Computed values

fluorite-type Sn$_2$Pt, copper substitutional on platinum, 1 in every 8 substituted | HSE03 | density of states within about 0.4 eV of the Fermi energy: 0.297 states/eV per atom
PdPt$_2$Ti$_2$ [P4/mbm] | HSE06 | density of states within about 0.4 eV of the Fermi energy: 0.356 states/eV per atom
VCa$_6$O$_8$ [Fm$\bar{3}$m] | SCAN+rVV10 | density of states within about 0.4 eV of the Fermi energy: 0.270 states/eV per atom | near-E$_F$ spin polarization: 100 % | maximum local spin moment: 1.005 Bohr magnetons
Cu$_4$CaSi$_3$ [P4/mmm], bismuth substitutional on silicon (5-fold site), 1 in every 12 substituted | r2SCAN | density of states within about 0.4 eV of the Fermi energy: 0.325 states/eV per atom
Cu3NiAl6 [Amm2] | r2SCAN | density of states within about 0.4 eV of the Fermi energy: 0.359 states/eV per atom
BaAuZn2Ga [I4mm], Eu substituting for Ba, 1 in 5 | HISS | density of states within about 0.4 eV of the Fermi energy: 0.375 states/eV per atom | near-E$_F$ spin polarization: 0.48 % | net μ$_{spin}$ per cell: 7.543 Bohr magnetons | maximum local spin moment: 7.024 Bohr magnetons
Sn$_3$InAu$_2$ [P$\bar{6}$m2], zinc substitutional on tin (site 4 of 4), 1 in every 18 substituted | PBEsol (remark: doubtful) | density of states within about 0.4 eV of the Fermi energy: 0.456 states/eV per atom
Zn$_3$PdSr$_4$ [Pmm2] | TM | density of states within about 0.4 eV of the Fermi energy: 0.715 states/eV per atom
TiAuZnGa [Pmmm] | r2SCAN+SOC | density of states within about 0.4 eV of the Fermi energy: 0.543 states/eV per atom
SnHgCu$_2$Se$_2$Te$_2$ [C2], indium substitutional on tin, dopant: In, 16.7% | r2SCAN+SOC | density of states within about 0.4 eV of the Fermi energy: 0.259 states/eV per atom
AuPt$_2$Cr [P4/mmm] | BEEF-vdW | density of states within about 0.4 eV of the Fermi energy: 0.835 states/eV per atom | near-E$_F$ spin polarization: 68.41 % | maximum local spin moment: 3.123 Bohr magnetons
Nb$_2$Ta$_6$CN$_3$ [P2/m], neutral tantalum vacancy (site 1 of 3), 24 atoms/cell | r2SCAN | density of states within about 0.4 eV of the Fermi energy: 0.389 states/eV per atom
InPd$_2$Ni$_2$Gd [Imm2] | AM05+U | density of states within about 0.4 eV of the Fermi energy: 0.660 states/eV per atom | near-E$_F$ spin polarization: 6.75 % | maximum local spin moment: 6.921 Bohr magnetons
Al$_3$MgBa$_2$Ge$_4$ [P$\bar{4}$m2], neutral aluminum vacancy (4-fold site), 30 atoms/cell | HSE06 | density of states within about 0.4 eV of the Fermi energy: 0.151 states/eV per atom
AlPd$_6$Fe [P4/mmm], neutral aluminum on the iron site, 32 atoms/cell | r2SCAN | density of states within about 0.4 eV of the Fermi energy: 0.684 states/eV per atom | near-E$_F$ spin polarization: -13.16 % | net μ$_{spin}$ per cell: 14.19 Bohr magnetons | maximum local spin moment: 3.597 Bohr magnetons
fcc Ir [Fm-3m] | HSEsol | density of states within about 0.4 eV of the Fermi energy: 0.663 states/eV per atom
MAX-phase InZr$_2$N, cadmium substitutional on indium, 1 in every 8 substituted | r2SCAN+SOC | density of states within about 0.4 eV of the Fermi energy: 0.390 states/eV per atom
TiHfSe$_2$Te$_2$ [P3m1], phosphorus substitutional on tellurium (site 2 of 4), 1 in every 12 substituted | HSE06+D3(BJ) | density of states within about 0.4 eV of the Fermi energy: 0.177 states/eV per atom
PdAu6Cu [P4/mmm], neutral Au-on-Cu antisite, 32-atom cell | r2SCAN | density of states within about 0.4 eV of the Fermi energy: 0.292 states/eV per atom
NiCo$_3$O$_8$ [R$\bar{3}$m] | LDA | density of states within about 0.4 eV of the Fermi energy: 0.749 states/eV per atom | near-E$_F$ spin polarization: -36.60 % | maximum local spin moment: 0.580 Bohr magnetons
Pt$_4$Co [I4/mmm], neutral platinum vacancy (next to 12 Pt), 25 atoms/cell | r2SCAN | density of states within about 0.4 eV of the Fermi energy: 1.023 states/eV per atom | near-E$_F$ spin polarization: -26.14 % | net μ$_{spin}$ per cell: 16.6 Bohr magnetons | maximum local spin moment: 2.261 Bohr magnetons
AuPd$_2$Pt$_9$ [P4/mmm], zinc substitutional on platinum (site 3 of 4), 1 in every 36 substituted | HSE06 | density of states within about 0.4 eV of the Fermi energy: 0.966 states/eV per atom
Ba6Ga5O [R-3c], neutral Ga vacancy (4-fold site), 24-atom cell | r2SCAN+SOC (remark: doubtful: the average over energy may be far from the value at the Fermi level itself, and can even change the other way) | density of states within about 0.4 eV of the Fermi energy: 0.560 states/eV per atom
GaRh$_6$Sc$_5$ [Immm] | PBEsol | density of states within about 0.4 eV of the Fermi energy: 0.329 states/eV per atom | shear modulus (VRH average): 68.18 GPa | polycrystalline Young's modulus (Hill): 179.4 GPa | Voigt-Reuss-Hill Poisson ratio ν$_{VRH}$: 0.316 | longitudinal sound speed in the polycrystalline material: 5.596 km/s | speed of sound (shear waves, polycrystal): 2.904 km/s